Ti4 cluster adsorbed on monolayer WSe₂, unreacted with the surface | HSE06+D3(BJ)//r2SCAN+rVV10 (remark: the same calculation in r2SCAN+rVV10 missed its lab check) | energy of the heaped or upright form less the flat-lying form: -0.27 eV
Al(N(CH3)3) adsorbed on Rh(111) precovered with 11.9 AlF per nm², 1.01 nm² cell | rev-vdW-DF2 (remark: the layer rearranges into a higher form than its reference, and a lower one may exist; the search may have missed a lower arrangement of the layer) | closest Al(ads)–Rh(surf) contact: 2.60 Å | Al-N bond length of the adsorbed species: 2.47 Å | C-N bond length of the adsorbed species: 1.48 Å